Computed values

formula & symmetry & case & theory & E_vac − E_CBM [eV] \\
\hline
Ga5P3As2 & Cm & (010) surface, 7.8 Å film & r²SCAN+D3(BJ)-ATM & 4.02 \\
SnHg3S4 & I-42m & (100) surface, 15.0 Å film & SG4 & 4.17 \\
Cu2SiS3 & Cmc21 & (100) surface, 5.4 Å film & PBEsol & 3.83 \\
W2Mo3S4Se6 & Cm & sheet, 1 layer & HSE06+D3(BJ) & 3.84 \\